Calculated properties

1. SnHfSr$_2$O$_6$ (space group P4/mbm): r2SCAN+rVV10 (remark: doubtful) directionally averaged hole effective mass (harmonic mean) 2.232 mₑ
2. Ga$_3$AlAsP$_3$ (space group R3m): DFT (PBE) electron effective mass 0.17 mₑ
3. CaB$_6$ (space group Pm$\bar{3}$m), -0.75% [001] uniaxial strain: DFT (LDA) elastic strain energy 0.790 meV per atom, uniaxial stress σ (positive in tension) -3.498 GPa
4. Mo$_2$HfN$_3$ (space group Cm): SCAN (remark: doubtful: it includes the strain energy of another functional's geometry) heat of formation -0.90 eV per atom
5. WNb (space group P4/mmm): DFT (PBE) average volume per atom 17.4 Å³ per atom
6. WSe$_2$, two-dimensional crystal, +1% in-plane biaxial strain: DFT (PBEsol) softest optical mode frequency at q = 0 (negative if unstable) 172.6 cm^-1
7. MoW$_5$ (space group Cmmm), -3% uniaxial deformation along [100], cell otherwise fixed: DFT (PBEsol) calculated bandgap energy 0.00 eV
8. Ni$_3$PdGe$_2$Si$_2$ (space group Pm): PET-OMat-S (machine-learned potential) heat of formation -0.37 eV per atom